Simulation summary

Si_Zr-Nb_Zr in m-zirconia (charge -1, spin 1, about C1 symmetry, nucleus: Zr with 7 O at 2.07 to 2.26 Å, 3.45 Å from the atom with the most spin) was studied in PBEsol on HSE06 geometries (remark: hardly checked against measurements for such a metal; the isotropic part is numerically unsure by about 3 MHz; the isotropic part lacks core polarization), where its ⁹¹Zr Fermi contact term A_iso equals -4.21 MHz.

Y_Hf in HZO (space group Pc) (polar orthorhombic phase, Hf and Zr in alternate (001) planes, charge 0, spin 1/2, about C1 symmetry, nucleus: Zr with 7 O at 2.05 to 2.23 Å, 3.16 Å from the atom with the most spin) was studied in DD-PBE0 on HSE06 geometries (remark: a lower, rearranged state exists; the defect's images may have set the spin's place; the isotropic part is numerically unsure by about 3 MHz; the isotropic part lacks core polarization), where its ⁹¹Zr Fermi contact term A_iso equals 3.31 MHz.